Computed values

With r2SCAN, we obtain for an O atom (bonded to 1 In and 3 Ga at 1.95 to 2.06 Å) in amorphous In-Ga-Zn oxide (In:Ga:Zn = 2:2:1) (defect-free, quenched sample 5) (remark: such values missed their lab check; a learned potential made the glass) a ¹⁷O quadrupole coupling C_Q (eQV_zz/h) of 2.25 MHz and an electric field gradient asymmetry parameter of 0.45.